AM05 predicts that ordered Zr₀.₇₅Ti₀.₂₅Re₂ (P3m1) (remark: doubtful: it includes the strain energy of another functional's geometry) has an enthalpy of mixing ΔH_mix from the P63/mmc end members ZrRe₂ and TiRe₂ of 3.408 meV/atom.